Simulation summary

Na5CoO2(CO3) (space group Pmm2) by r2SCAN -> ρ 2.50 g cm⁻³, ΔE vs. competing phases 35 meV per atom, atomisation energy per atom 4.20 eV atom⁻¹
Ta2Ni2Os (space group I4/mmm) by r2SCAN -> ρ 15.80 g cm⁻³, atomisation energy per atom 7.02 eV atom⁻¹, total density of states (TDOS) at EF 0.52 per eV per atom
hexagonal LaPtP (space group P63/mmc) by r2SCAN -> ρ 9.52 g cm⁻³, atomisation energy per atom 5.89 eV atom⁻¹, total density of states (TDOS) at EF 0.28 per eV per atom
tetragonal Ba2Sb (space group I422) by r2SCAN -> ρ 4.99 g cm⁻³, ΔE vs. competing phases 97 meV per atom, atomisation energy per atom 3.22 eV atom⁻¹, total density of states (TDOS) at EF 0.49 per eV per atom [experiment: Ba2Sb (La2Sb type, I4/mmm): density = 5.23 g/cm³ (X-ray diffraction)]